Calculated properties

rhombohedral Al3Hf2W in R-3m / DFT-PBEsol / average DOS within approximately ±0.2 eV of the Fermi level 0.654 states/eV per atom / modulus of rigidity (Hill average) 98.30 GPa / Young's modulus (Voigt–Reuss–Hill average) 242.3 GPa / elastic stiffness coefficient c11 268.8 GPa / elastic stiffness coefficient c12 85.51 GPa / elastic stiffness coefficient c13 91.56 GPa
orthorhombic Ba3CdSrZn in Amm2 / PET-MAD-S 1.6 (machine-learned potential) / transverse wave speed c_T in a polycrystalline solid 1.488 km s⁻¹ / elastic-constant Debye temperature T_D 139.7 K
hexagonal AlAuTi in P-62m, on the lattice of TiIrAl / optB86b-vdW / average DOS within approximately ±0.2 eV of the Fermi level 0.917 states/eV per atom
tetragonal Ga2Se2Te in I41md, +3% biaxial strain in the (100) plane / DFT-PBEsol / total (electronic + ionic) dielectric constant 10
BaSr3Ni4Si4 in I4mm, +2.25% biaxial strain in the (100) plane / HSEsol / volume per atom 24 Å³ per atom
zinc-blende CdS in F-43m, +3% shear strain between [110] and [001] / DFT-r2SCAN / E(ε) − E(0) 1.849 meV per atom / τ_shear 0.774 GPa
trigonal CsLaMo2O8 in P-3m1 / PBE0 / calculated direct gap E_g,dir 6.453 eV
monoclinic AuBi3Fe in P21/m / DFT-HSE06 (remark: doubtful) / average DOS within approximately ±0.2 eV of the Fermi level 0.329 states/eV per atom